DFT results

We ran HSE06 on Hg2AgBSe4 in I-4 (ε_biax = +0.8% in the (001) plane) and found that its theoretical energy gap is 0.6 eV. We ran r²SCAN+rVV10 on SnTaS2Se2 in C2/m and found that its lattice parameter a is 6.205 Å, its lattice parameter b is 3.581 Å, its lattice parameter c is 12.17 Å, its calculated density is 6.407 g/cc, its average distance from each atom to its closest neighbor is 2.580 Å and its avg. distance from Ta to its 6 NNs is 2.609 Å. We ran EAM (force field) on Au3Cu5 in Cmmm (+2.4% biaxial strain in the (001) plane, other dimensions held) (remark: without LO-TO splitting) and found that its top zone-centre optical mode is 198 cm⁻¹. We ran r²SCAN+rVV10 on ZnAu2Cu in I-4m2 and found that its D(E) averaged from about 0.2 eV below to about 0.2 eV above E_F is 0.279 states/eV per atom and its avg. Fermi velocity v_F is 11.91 10⁵ m/s. When unstrained CaF2 (fluorite, Fm-3m) is measured, the density is 3.2 g/cm³. When CaF2 in Fm-3m (-1.5% uniaxial strain along [110]) is calculated with r2SCAN, the calculated density is 3.241 g/cc, the average distance from each atom to its closest neighbor is 2.339 Å, the distance from calcium to the closest atom in its first coordination shell is 2.339 Å, the longest Ca–X distance (X = first-shell neighbor) is 2.363 Å and the ⟨ε_⊥⟩ is 0.475 %. We ran HSE06 on Cu4Ag5 in I4/mmm and found that its D(E) averaged from about 0.2 eV below to about 0.2 eV above E_F is 0.233 states/eV per atom. When ordered Cd0.75Hg0.25Se0.75Te0.25 in Cm is calculated with LDA, the volume is 28 Å³ per atom. We ran r2SCAN on CuSrSb in P-6m2 and found that its calculated density is 5.730 g/cc, its average distance from each atom to its closest neighbor is 2.868 Å, its lattice parameter a is 4.463 Å, its lattice parameter c is 4.584 Å and its avg. NN distance at the Cu site (3 neighbors) is 2.577 Å.